DFT results

We ran DFT (r2SCAN) on a (100)-oriented surface of radium beryllium phosphide (RaBe₂P₂) (I4/mmm) (11.3 Å film) and found that its γ_surf is 0.77 J/m^2.
When MgNi₂In intermetallic (P4/mmm) is calculated with DFT (r2SCAN), the density of states within about 0.4 eV of the Fermi energy is 0.544 states/eV per atom.